First-principles data

According to r2SCAN ΔSCF on r2SCAN+rVV10 geometries, a surface Y atom (bonded to 5 O; 1.1 Å below the surface's top heavy atom; one of 3 alike) of fluorinated bixbyite Y2O3(111) at a bridging F coverage of 3.1 nm⁻² (remark: its lab check passed, but had no case like this; its calibration, in a metal, may not carry over; less sure for a transition metal in a compound) has an Y 3d5/2 BE (vs. E_vac, one-point calibration to experiment) of 160.96 eV.